4H-silicon carbide, gold at an interstitial site (Auᵢ), 4H host, defect of charge +1 at the Si site having 4 C atoms between 1.89 and 1.90 Å away
functional: r²SCAN
remark: such values missed their lab check
initial-state C 1s core-level binding-energy shift relative to the perfect crystal, averaged over 2 atoms 1.8 Å from the defect center: 0.94 eV
initial-state chemical shift of the carbon 1s binding energy, referenced to the perfect host, for the atom with the 3rd highest value among 3 distinct kinds located 2.8 Å from the centre of the defect: -0.45 eV
carbon 1s initial-state chemical shift in binding energy, referenced to the perfect lattice, for the atom with the 2nd highest value among 3 distinct kinds lying 2.8 Å from the centre of the defect: -0.36 eV
initial-state ΔEB(C 1s) w.r.t. perfect crystal (mean of 2 atoms at r = 2.8 Å from defect center, highest-valued of 3 site types at this r): 1.77 eV